Task: estimate the r2SCAN result for orthorhombic B₂F₈LiNa (Pmma).
Answer: volume per atom 11.5 Å³ per atom

Q: What does r2SCAN give for hexagonal AlNbNi₆ (P6₃/mmc)?
A: The volume per atom is 11.5 Å³ per atom.